When AuMoNb2 (No. 225) is calculated with PBEsol (remark: without LO-TO splitting), the highest optical phonon frequency at Γ is 201 cm⁻¹.

When platinum monogermanide (No. 198) is calculated with PBEsol (remark: without LO-TO splitting), the highest optical phonon frequency at Γ is 193 cm⁻¹.

We ran PBEsol on Na4SSe (R-3m) and found that its cell volume per atom is 24.3 Å³ per atom.

We ran PBEsol on GaAlIn2S2Te2 (No. 6) and found that its Hill shear modulus is 19.26 GPa, its Young's modulus E in the Hill approximation is 47.71 GPa, its maximum phonon frequency at Γ (simulation cell) is 346.0 cm⁻¹, its E_mix (ref. InGaSTe and InAlSTe, both Pm) is 15.09 meV per atom, its Poisson's ratio (Voigt–Reuss–Hill average) is 0.238 and its longitudinal wave velocity of the polycrystalline aggregate is 3.252 km s⁻¹.

We ran PBEsol on SnZn3S4 (No. 123) and found that its average DOS within approximately ±0.2 eV of the Fermi level is 0.175 states/eV per atom.

When B2 potassium hydride (+2.4% biaxial strain parallel to (001)) is calculated with HSE06 (remark: without LO-TO splitting), the highest optical phonon frequency at Γ is 349 cm⁻¹.

When GaRbGeBr2Cl4 (No. 5) is calculated with PBEsol, the effective mass of electrons is 0.95 mₑ.

We ran rVV10 on GaNbTiHf (No. 99) and found that its average DOS within approximately ±0.2 eV of the Fermi level is 1.017 states/eV per atom and its average Fermi velocity is 3.367 10⁵ m/s.

When ZnIrBa2O6 (No. 225) (+1% biaxial strain parallel to (001)) is calculated with PET-OMat-S (machine-learned potential) (remark: not the ground state), the lowest optical-branch frequency at the BZ center (negative for an imaginary mode) is 84.82 cm⁻¹.

We ran PET-OMat-S (machine-learned potential) on InLaAl2Si (No. 107) (remark: doubtful: it relaxed to a cell whose proportions differ from the given one's by over 8%; without LO-TO splitting) and found that its highest optical phonon frequency at Γ is 294 cm⁻¹.

We ran PBEsol on ZnNa4As2 (No. 166) and found that its C13 is 9.15 GPa, its C33 is 56.35 GPa, its C44 is 4.82 GPa, its Poisson's ratio (Voigt–Reuss–Hill average) is 0.297, its longitudinal wave velocity of the polycrystalline aggregate is 3.674 km s⁻¹ and its transverse wave speed c_T in a polycrystalline solid is 1.974 km s⁻¹.

We ran PBEsol on Ir2Cu (I4/mmm) and found that its direction-averaged ρλ is 6.922 10⁻¹⁶ Ω m², its resistivity–mean free path product in the basal plane is 6.865 10⁻¹⁶ Ω m², its out-of-plane (c-axis) ρλ product is 7.039 10⁻¹⁶ Ω m², its Poisson's ratio (Voigt–Reuss–Hill average) is 0.288, its longitudinal wave velocity of the polycrystalline aggregate is 4.966 km s⁻¹ and its transverse wave speed c_T in a polycrystalline solid is 2.709 km s⁻¹.

We ran PBEsol on WPtCaO6 (No. 149) (in the unit cell of SrPtWO6) and found that its lowest optical-branch frequency at the BZ center (negative for an imaginary mode) is 105.1 cm⁻¹.

When CaPdRuSi2 (I-4m2) is calculated with HSE06, the theoretical bandgap is 0.00 eV.

When Mg4AsPN6 (Cm) is calculated with PBEsol, the longitudinal wave velocity of the polycrystalline aggregate is 8.437 km s⁻¹, the transverse wave speed c_T in a polycrystalline solid is 4.685 km s⁻¹ and the θ_D from the mean sound velocity is 689.5 K.

When ZnLiH3 (No. 167) is calculated with optB88-vdW, the ΔH_f is -0.12 eV atom⁻¹.